{"compound": "amorphous InGaZnO₄ with a low mass density of 5.24 g cm⁻³", "system": "O atom (bonded to 1 Ga and 3 Zn; 3.78 Å from the defect) at interstitial H (charge +1; as a hydroxyl; nearest metals Zn at 2.5 Å, Zn at 2.6 Å, Zn at 2.6 Å, In at 2.7 Å and In at 3.2 Å)", "method": "DFT-r2SCAN", "remark": "such values missed their lab check; a learned potential made the glass; includes a lasting rearrangement of the glass", "nuclear quadrupole coupling constant C_Q of ¹⁷O [MHz]": 2.78, "asymmetry parameter η of the electric field gradient tensor": 0.88}
{"compound": "AlMe2Cl adsorbed on amorphous HfO2 with 6.7 F per nm²", "system": "coverage 0.84 per nm², intact", "method": "RPA@PBEsol//r²SCAN+rVV10", "remark": "not checked against measurements; one small patch, and a learned potential made the glass; counts from the monomer, though the vapour can be largely dimers; the surface is metastable, as it has a lower form", "energy of adsorption, negative when adsorption is favorable [eV]": -1.74}
{"compound": "an isolated pair of neutral Ti and Te atoms", "system": "lowest electronic state found, classical scattering by the repulsive part of the potential, by centre-of-mass energy", "method": "scalar-relativistic LDA", "remark": "not checked against measurements", "momentum-transfer cross section at 100 eV [Å²]": 4.66, "momentum-transfer cross section at 300 eV [Å²]": 2.85, "momentum-transfer cross section at 1000 eV [Å²]": 1.46, "momentum-transfer cross section at 3000 eV [Å²]": 0.746}
{"compound": "gas-phase dissociation GeMe(vinyl)⁻ → GeMe + C2H3⁻", "method": "ωB97M-V//ωB97X-D3(BJ)", "remark": "not checked against measurements", "D(0 K) [eV]": 3.18}
{"compound": "amorphous Al2O3 with 7.2 OH per nm²", "system": "reaction O-H* + MoF6 → O-MoF5* + HF at a full inhibitor layer of acetic acid (bound by AcOH + OH* → C2H3O2* + H2O; 5.4 per nm²), 1.11 nm² cell", "method": "optB88-vdW//r²SCAN+rVV10", "remark": "not checked against measurements; one patch of a glass that a learned potential made; the reference layer relaxed to a lower form; the slab has a lower form", "ΔE, separated reactants → separated products [eV]": 2.14}
{"compound": "the second transition state in the aqueous oxidation of the Si-H bond of Si(OSiH3)3-H (a cluster model of silicon's native oxide) by H2O2 with HCl", "system": "3 further explicit waters, etchant at 1 mol/L, its parts already together, multistep oxidation; at this point: H-O forms, Si-H breaks and O-O breaks", "method": "ωB97M-V/SMD//B3LYP-D4", "Si-H Wiberg bond order (bond to the leaving group)": 0.61, "partial charge on the central Si from IAO population analysis [e]": 1.67, "charge of the departing H atom in the intrinsic atomic orbital basis [e]": -0.21}
{"compound": "P substituting for Ru at the Σ5 (310)[001] symmetric tilt grain boundary in RuAl with the CsCl structure", "system": "most stable solute configuration, Γ = 1/0.84 atoms/nm²", "method": "DFT-r2SCAN", "nearest Ru neighbor distance of the P solute [Å]": 2.27, "nearest Al neighbor distance of the P solute [Å]": 2.37, "atoms-in-molecules (AIM) charge of the P solute atom [e]": -0.80, "Voronoi volume V_V of solute P [Å3]": 14.0}
{"compound": "MgO", "space_group": "Fm-3m", "system": "Na on Mg's site next to a vacancy of Mg, in its lowest form at each charge", "method": "DD-r²SCAN", "remark": "the supercell may bias an open shell's anisotropy; not checked against measurements", "minimum eigenvalue of the elastic dipole tensor P(q = -1), electron chemical potential at the VBM (positive for a defect that expands the host) [eV]": 7.4, "intermediate principal value of the elastic dipole tensor (positive = expansive) for charge state -1, Fermi level at the VBM [eV]": 9.4, "P_max(q = -1, E_F = E_VBM), largest eigenvalue of the elastic dipole tensor (positive = expansion) [eV]": 10.1}
{"compound": "Cu₂O", "space_group": "Pn3̄m", "system": "Hᵢ, charge-state-specific ground-state geometry", "method": "DFT-r2SCAN", "remark": "not checked against measurements", "relaxation volume in charge state 0 [Å3]": 1.9}
{"compound": "rutile MgF₂", "space_group": "P4₂/mnm", "system": "As_Mg, Δμ_i = 0 for all elements, relative to the elemental phases", "method": "rev-vdW-DF2 with HSE06 band edges", "remark": "not checked against measurements", "defect formation enthalpy with the Fermi energy at midgap [eV]": 6.61, "thermodynamically stable charge state at E_F = E_VBM + E_g/2 [e]": 1}
{"compound": "Al_2/4H-SiC(0001) with each topmost Si atom capped by one H", "system": "unreacted adsorbed state", "method": "DFT-PBEsol", "remark": "the same calculation in r2SCAN+rVV10 missed its lab check", "energy of the heaped or upright form less the flat-lying form [eV]": 0.28}
{"compound": "the reaction CH3N* → CH2N* + H* on Si-terminated TaSi2(10-12)", "method": "rev-vdW-DF2", "remark": "not checked against measurements; the surface itself rearranges", "ΔE_rxn (species adsorbed separately) [eV]": 0.38}